{"formula": "Ga2AsSb", "sg": "R3m", "case": "on the lattice of In2AsSb", "xc": "GGA-PBE", "mean distance to the nearest neighbour [Å]": 2.710, "mean distance from the Ga site to its 4 nearest neighbours [Å]": 2.779}
{"formula": "cesium hexabromoselenate (Cs2SeBr6)", "sg": "Fm-3m", "xc": "GGA-PBEsol", "remark": "without LO-TO splitting", "highest zone-center phonon [cm⁻¹]": 218}
{"formula": "Hf2GeO6", "sg": "P-3m1", "xc": "GGA-PBEsol", "remark": "without LO-TO splitting", "highest zone-center phonon [cm⁻¹]": 596}
{"formula": "Al9WTa2", "sg": "Fmmm", "xc": "GGA-PBE", "density [g/cm³]": 6.943, "mean distance to the nearest neighbour [Å]": 2.712, "lattice constant a [Å]": 5.445, "lattice constant b [Å]": 8.484, "lattice constant c [Å]": 16.33, "mean distance from the W site to its 12 nearest neighbours [Å]": 2.812}
{"formula": "Pt3PdGe4", "sg": "Pm", "case": "+1.5% biaxial strain in the (010) plane", "xc": "GGA-PBE", "density of states within about 0.2 eV of the Fermi level [states/eV per atom]": 0.272, "energy relative to the unstrained cell [meV/atom]": 3.706, "mean in-plane stress, positive in tension [GPa]": 2.349}
{"formula": "Ca2MgNiO6", "sg": "P4/mmm", "xc": "GGA-PBEsol", "volume [Å³ per atom]": 10.9}
{"formula": "PbGaV6", "sg": "Pm-3", "xc": "GGA-PBE", "density of states within about 0.2 eV of the Fermi level [states/eV per atom]": 1.629, "spin polarisation near the Fermi level [%]": -26.78, "largest spin moment on one atom [μB]": 0.230}
{"formula": "Ag2Co", "sg": "P-3m1", "xc": "revPBE", "remark": "not the ground state; doubtful: it includes the strain energy of another functional's geometry", "formation energy [eV per atom]": 0.40}
{"formula": "LiCsClBr", "sg": "R3m", "case": "at 0.5 GPa", "xc": "HSE06@PBE", "computed smallest direct gap [eV]": 5.354}
{"formula": "IrNi3Si2", "sg": "P-3m1", "xc": "PET-OMat-S (machine-learned potential)", "lowest optical phonon at the zone centre (negative if imaginary) [cm⁻¹]": 109.1}
{"formula": "CuRh4Ta2Ti3", "sg": "P4mm", "xc": "MACE-MPA-0 (machine-learned potential)", "formation energy [eV per atom]": -0.51}
{"formula": "GaAl3As3Bi", "sg": "R3m", "xc": "r2SCAN meta-GGA", "shear modulus (Hill average) [GPa]": 36.79, "Young's modulus (Hill average) [GPa]": 92.64, "elastic constant C11 [GPa]": 118.5, "elastic constant C12 [GPa]": 41.73, "elastic constant C13 [GPa]": 30.72, "elastic constant C33 [GPa]": 133.3}
{"formula": "Sn6Cu5Co", "sg": "P-3m1", "case": "-1% uniaxial strain along [1-100]", "xc": "GGA-PBEsol", "density of states within about 0.4 eV of the Fermi level [states/eV per atom]": 0.427, "energy relative to the unstrained cell [meV/atom]": 0.463, "uniaxial stress, positive in tension [GPa]": -0.786}
{"formula": "Mo2W2S7Se", "sg": "Cm", "xc": "rev-vdW-DF2", "hole mass (harmonic mean over directions) [m_e]": 0.683}
{"formula": "SnNiAg2", "sg": "Pm", "case": "+1.5% biaxial strain in the (001) plane", "xc": "PW91", "computed band gap [eV]": 0.00}
{"formula": "O3-sodium cobalt oxide", "case": "at 15 GPa", "xc": "SCAN", "remark": "doubtful", "electron effective mass [electron masses]": 1.23}
{"formula": "CuScF2Br2", "sg": "P4mm", "case": "on the lattice of CuScF2Cl2", "xc": "PBE+D3(BJ)", "density of states within about 0.2 eV of the Fermi level [states/eV per atom]": 0.160}
{"formula": "GeSi5N8", "sg": "I-4", "xc": "DFT-LDA", "remark": "doubtful: it includes the strain energy of another functional's geometry", "formation energy [eV per atom]": -1.21}
{"formula": "Ti2Hf3N5", "sg": "R-3m", "case": "-0.8% biaxial strain in the (0001) plane", "xc": "RPBE", "computed band gap [eV]": 0.00}
{"formula": "WMoRh3Al7", "sg": "P312", "xc": "DFT-LDA", "remark": "doubtful: it includes the strain energy of another functional's geometry", "formation energy [eV per atom]": -0.35}
{"formula": "WSSe", "case": "2D form", "xc": "GGA-PBE", "remark": "doubtful", "electron affinity [eV]": 4.06}
{"formula": "InTlNa2", "sg": "F-43m", "xc": "GGA-PBE", "formation energy [eV per atom]": -0.13}
{"formula": "Pb4SnSeTe4", "sg": "Imm2", "case": "+2.4% uniaxial strain along [001]", "xc": "LAK", "computed smallest direct gap [eV]": 0.833}
{"formula": "AlGaIn2Se6", "sg": "Cm", "xc": "GGA-PBEsol", "electron effective mass [electron masses]": 0.15}